## Aurivillius-phase Ta2Bi2SrO9 (No. 36), Pt_Ta center
r2SCAN with HSE06 band edges results
remark: spin-orbit coupling matters here, and is left out; less sure for a partly filled d or f shell; a charge may not be stable; the host's gap is unsure
transition level above valence band (+1/0): 1.04 eV
transition level below conduction band (+1/0): 2.73 eV
transition level above valence band (0/-1): 1.22 eV
transition level below conduction band (0/-1): 2.55 eV

## monoclinic HfO2 (P21/c), Sn on Hf's site next to interstitial Li, net spin 1 μB at charge 0 and 0 μB at charge -1, in a metastable form at charge 0
DD-r2SCAN results
remark: one charge is never the lowest (negative U)
transition level above valence band (0/-1): 4.55 eV
transition level below conduction band (0/-1): 2.03 eV

## wurtzite AlN, Li_Al center, total magnetization (μB): 1 for q = -1, 0 for q = -2
HSE results
transition level above valence band (-1/-2): 1.80 eV
transition level below conduction band (-1/-2): 3.80 eV

## zircon-type ZrSiO4, Pd_Zr center
DD-RSH-CAM results
remark: less sure for a partly filled d or f shell
transition level above valence band (0/-1): 2.31 eV
transition level below conduction band (0/-1): 5.69 eV
transition level above valence band (-1/-2): 3.13 eV
transition level below conduction band (-1/-2): 4.86 eV
transition level above valence band (-2/-3): 5.92 eV
transition level below conduction band (-2/-3): 2.08 eV

## corundum (Al2O3), In_Al center, total magnetization (μB): 1 for q = +1, 0 for q = 0
HSE results
transition level above valence band (+1/0): 0.26 eV
transition level below conduction band (+1/0): 7.85 eV

## normal spinel Al2MgO4, W_Mg center
r2SCAN with HSE06 band edges results
remark: spin-orbit coupling matters here, and is left out; less sure for a partly filled d or f shell; an unsure finite-size correction; the host's gap may be too narrow
transition level above valence band (+4/+3): 1.81 eV
transition level below conduction band (+4/+3): 5.37 eV
transition level above valence band (+3/+2): 2.33 eV
transition level below conduction band (+3/+2): 4.85 eV

## rhombohedral YOF (No. 166), Pd_i center
HSE results
remark: a lower state may be missing; less sure for a partly filled d or f shell; a charge may not be stable; the host's gap may be too narrow; this method missed its lab check
transition level above valence band (+3/+2): 1.26 eV
transition level below conduction band (+3/+2): 5.38 eV

## HfZrO4 (P21), Se on O's site, an ordered alloy, on the 2a site with 2 Zr + 1 Hf + 1 O neighbours at a mean 2.21 Å
HSE results
remark: the host's gap may be too narrow
transition level above valence band (+4/+2): 1.36 eV
transition level below conduction band (+4/+2): 4.38 eV
transition level above valence band (+2/0): 2.12 eV
transition level below conduction band (+2/0): 3.62 eV